At the HSE06 level, CuMg3O4 (No. 221) shows a cell volume per atom of 9.3 Å3/atom.

At the r²SCAN+rVV10 level, Rh3Te8 (No. 148) shows a cell volume per atom of 24.5 Å3/atom.

According to r²SCAN, Pd5Au5In2 (No. 12) has a cell volume per atom of 16.7 Å3/atom.

According to r²SCAN, Cu2CdSiSe4 (No. 121) has a cell volume per atom of 22.4 Å3/atom.